LAK on r2SCAN geometries gives an O atom (bonded to 1 In, 1 Ga and 1 Zn; to 1 In and 2 Ga without the defect; 1.46 Å from the defect) at interstitial H (charge +1; as a hydroxyl; nearest metals Ga at 2.2 Å, Zn at 2.3 Å, Zn at 2.4 Å, In at 3.1 Å and Ga at 3.1 Å) in low-density amorphous InGaZnO4 (4.75 g/cm³) (remark: such values missed their lab check; a learned potential made the glass; includes a lasting rearrangement of the glass; the sign means little, as η is near 1) a quadrupole coupling C_Q of ¹⁷O of 2.42 MHz.